First-principles data

[r2SCAN+rVV10 + transition-state theory with a kT/h prefactor] In dangling-bond defect (2 As + 2 O backbonds) at the Al2O3/InAs(001) interface with In termination, 1.0 Å into the InAs from interface 1, the upper cation-terminated (001) face of InAs against Al2O3, total charge 0, reaction: In• + HF → In-F + H (remark: one path at one site in one model; the released atom ends up bonded, not free; an end point may not be fully relaxed; may include a change elsewhere in the stack; a carrier stays in the bands, so the reacting atoms have another charge; not checked against measurements): log10 of the zero-point-corrected reverse rate per second (at 125 °C) = 9.7, log10 of the zero-point-corrected reverse rate per second (at 400 °C) = 11.2
[HISS + transition-state theory with a kT/h prefactor] a regular C-C bond near the interface of SiO2 on the polar faces of 4H-SiC (model 4), 1.1 Å into the 4H-SiC from interface 1, the Si face, (0001), of 4H-SiC against SiO2, total charge +1, reaction: among the atoms of C-H-C, a step that breaks C-H and forms C-C and O-H (remark: one path at one site in one model; a more direct path may be much lower; the products have a lower arrangement; not checked against measurements): log10 of the zero-point-corrected reverse rate per second (at 125 °C) = -0.4, log10 of the zero-point-corrected reverse rate per second (at 400 °C) = 5.2
[HISS + transition-state theory with a kT/h prefactor] trivalent Si center back-bonded to two Si atoms and one O atom near the Si(001)/HfO2 interface, 0.4 Å into the Si from interface 1, the upper (001) face of Si against HfO2, total charge 0, reaction: Si-H + H′2 → Si-H′ + HH′ (remark: one path at one site in one model; the products have a lower arrangement; the same calculation in HSE06 missed its lab check): log10 of the zero-point-corrected reverse rate per second (at 125 °C) = -13.1, log10 of the zero-point-corrected reverse rate per second (at 400 °C) = -2.2
[r2SCAN + transition-state theory with a kT/h prefactor] oxygen vacancy (V_O) close to the interface between amorphous HfO2 and amorphous SiO2, 5.6 Å into the amorphous HfO2 from interface 2, total charge +1, reaction: H in the O vacancy → the vacancy + H on a nearby anion (remark: one path at one site in one model; the products have a lower arrangement; not checked against measurements): log10 of the zero-point-corrected reverse rate per second (at 125 °C) = 8.4, log10 of the zero-point-corrected reverse rate per second (at 400 °C) = 10.5
[HISS + transition-state theory with a kT/h prefactor] As• site back-bonded to two Ga and one As, near the interface of Al2O3 grown on As-terminated GaAs(001), 1.6 Å into the GaAs from interface 2, the lower As-terminated (001) face of GaAs against Al2O3, total charge 0, reaction: As• + NH3 → As-NH2 + H (remark: one path at one site in one model; the released atom ends up bonded, not free; an end point may not be fully relaxed; more than one step, with one saddle converged; not checked against measurements): log10 of the zero-point-corrected reverse rate per second (at 125 °C) = -2.0, log10 of the zero-point-corrected reverse rate per second (at 400 °C) = 4.3
[r2SCAN + transition-state theory with a kT/h prefactor] DB_N (Si–N–Si site) in the vicinity of the SiO2-on-Si3N4 interface, 4.9 Å into the amorphous Si3N4 from interface 1, total charge +1, reaction: N-H → bare N + H on a nearby anion (remark: one path at one site in one model; the products have a lower arrangement; not checked against measurements): log10 of the zero-point-corrected reverse rate per second (at 125 °C) = 7.5, log10 of the zero-point-corrected reverse rate per second (at 400 °C) = 9.9
[HSE06+D3(BJ) + transition-state theory with a kT/h prefactor] V_O near the interface of amorphous SiO2 deposited on monolayer MoS2, 3.2 Å into the amorphous SiO2 from interface 1, total charge 0, reaction: Si-Si + H2O → Si-OH + H-Si (remark: one path at one site in one model; an end point may not be fully relaxed; may include a change elsewhere in the stack; not checked against measurements): log10 of the zero-point-corrected reverse rate per second (at 125 °C) = -18.1, log10 of the zero-point-corrected reverse rate per second (at 400 °C) = -5.2
[HISS + transition-state theory with a kT/h prefactor] an O vacancy near the interface of Al2O3 on 4H-SiC(0001), 5.4 Å into the amorphous Al2O3 from interface 1, the Si face, (0001), of 4H-SiC against Al2O3, total charge +1, reaction: H in the O vacancy → the vacancy + H on a nearby anion (remark: one path at one site in one model; the products have a lower arrangement; not checked against measurements): log10 of the zero-point-corrected reverse rate per second (at 125 °C) = -4.0, log10 of the zero-point-corrected reverse rate per second (at 400 °C) = 3.2